HSE06 run on C₄Nb₂TiW(112̄0) slab (R3m, rhombohedral), 4.6-Å-thick slab finished: computed band gap Eg = 0.00 eV
r²SCAN run on MoP₂ (Cmc2₁, orthorhombic), substitutional Cr on the Mo site (CrMo), substituted fraction x = 1/12 finished: length of lattice vector a = 3.148 Å, lattice parameter b = 11.17 Å, cell length c = 4.986 Å, ⟨dNN⟩ (dopant site, 7-fold coordination) = 2.431 Å, relative change in volume per atom = -1.009 %
r²SCAN run on IrCo3Ni (R3m) finished: ΔEf = 0.05 eV/atom
PET-OMat-S (machine-learned potential) run on MoRh₂Ti₃ (P3̄m1, trigonal) finished: lowest ω_opt(Γ) (< 0 if imaginary) = 97.95 cm-1
rVV10 run on ReS₆TaW (Cm, monoclinic) finished: mean atomic volume = 18.8 Å3/atom
PET-OMat-S (machine-learned potential) run on PtSnSe (Pca21), (100) surface, 12.5 Å film finished: surface energy per unit area = 0.79 J/m²
r²SCAN run on CaLaIrZn (C2) finished: length of lattice vector a = 4.181 Å, lattice parameter b = 11.38 Å, cell length c = 4.135 Å, theoretical density = 7.370 g/cm^3, average distance from each atom to its closest neighbor = 2.824 Å, La–neighbour distance averaged over the 7 closest atoms = 3.100 Å
HSE06 run on Nb2BAs (P63/mmc), (11-20) surface, 5.0 Å film finished: electronic density of states near the Fermi level (within about 0.2 eV) = 0.291 states/eV per atom
r2SCAN+rVV10 run on Mo₂STe₃ (Pm, monoclinic) finished: ΔEf = -0.46 eV/atom
PBEsol run on BrO₄Tl(001) slab (Pnma, orthorhombic), 7.6-Å-thick slab finished: surface energy per unit area = 0.08 J/m²
AM05 run on Ca₃Cu₂O₅ (Immm, orthorhombic), neutral native O interstitial (Oᵢ), 50-atom supercell, referenced to the pure elements (remark: doubtful: it includes the strain energy of another functional's geometry) finished: formation energy E_f = 0.63 eV
r²SCAN run on heterogenite-3R (CoHO₂), (101̄0) surface plane, 8.2-Å-thick slab finished: surface energy per unit area = 2.79 J/m²
MS-PBEl run on CGeSi₆(112̄0) slab (R3m, rhombohedral), 7.4-Å-thick slab finished: computed band gap Eg = 0.00 eV
r²SCAN run on MnCo2Ge (Fm-3m), As substituting for Mn, 12.5% As finished: electronic density of states near the Fermi level (within about 0.4 eV) = 0.344 states/eV per atom, spin polarization P close to the Fermi level = 52.11 %, net spin magnetization integrated over the cell = 38.26 Bohr magnetons, largest local spin magnetic moment μ_spin = 3.360 Bohr magnetons
MACE-MPA-0 (machine-learned potential) run on Ba₅Nb₂O₁₅Ta₂ (P3m1, trigonal) finished: ΔEf = -3.09 eV/atom
EAM (force field) run on AgCu₅(010) slab (Amm2, orthorhombic), 7.9-Å-thick slab finished: surface energy per unit area = 1.28 J/m²
WC run on SSiZr (P4/nmm, tetragonal) finished: computed E_gap (HOMO-LUMO) = 0.000 eV
HSE06 run on C₆HfTa₅ (P3̄m1, trigonal), neutral C vacancy defect (VC) (site 2 of 3), 48-atom supercell, referenced to the pure elements (remark: doubtful: it includes the strain energy of another functional's geometry) finished: formation energy E_f = 0.47 eV
SevenNet-0 (machine-learned potential) run on Ta5W6Mo (Immm) finished: ΔEf = -0.20 eV/atom
r2SCAN+rVV10 run on BaCo₂Ga₅(100) slab (Immm, orthorhombic), 8.1-Å-thick slab (remark: doubtful) finished: electronic density of states near the Fermi level (within about 0.2 eV) = 0.624 states/eV per atom
PBEsol run on Cd₃SSeTe (P6₃mc, hexagonal) (remark: doubtful: the gap is so narrow that the bands may be crossed or inverted) finished: computed band gap Eg = 0.02 eV
vdW-DF3-opt1 run on CN₂NbTa₂ (P3m1, trigonal) (remark: doubtful: it includes the strain energy of another functional's geometry) finished: ΔEf = -1.07 eV/atom
HSE06 run on Nb₃Ta₅(110) slab (P4/mmm, tetragonal), 9.3-Å-thick slab (remark: doubtful) finished: electronic density of states near the Fermi level (within about 0.2 eV) = 0.890 states/eV per atom
BEEF-vdW run on CoMg₄ (I4/m, tetragonal), neutral Co vacancy defect (VCo), 60 atoms per supercell finished: electronic density of states near the Fermi level (within about 0.4 eV) = 0.573 states/eV per atom, spin polarization P close to the Fermi level = -8.53 %, net spin magnetization integrated over the cell = 1.585 Bohr magnetons, largest local spin magnetic moment μ_spin = 0.701 Bohr magnetons